First-principles data

Crystal & System & Theory & Remark & Result \\
\hline
Re_2 cluster on low-cristobalite SiO$_2$(101) with 4.9 single silanol groups per square nanometre & lowest form found, unreacted with the surface & DFT (PBEsol) & the same calculation in r2SCAN+rVV10 missed its lab check; rests on an intact structure that is metastable against reacting with the surface & cluster binding energy per atom vs. separated adatoms on the surface (positive = bound) 2.70 eV; detachment energy of one atom to an isolated adatom 5.39 eV; ΔE per atom relative to bulk metal 5.74 eV; E$_b$/n relative to isolated gas-phase atoms (positive = bound) 3.05 eV \\
hydrolytic cleavage of the silicon–germanium bond of the SiGe model compound SiH$_2$(GeH$_3$)-GeH$_3$ by H2O in an aqueous medium & 4 further explicit waters, in pure water, direct path with no adduct & LC-ωPBE-D3(BJ)/SMD//B3LYP-D4 & this method missed its lab check; the change with temperature is unreliable; ωB97M-V's barriers for Ge and SiGe are far above those from measured etch rates & log10 k (Eyring, per bond, k in s⁻¹, 80 °C, pure water) -9.1; log10 k (Eyring, per bond, k in s⁻¹, 160 °C, pure water) -6.7 \\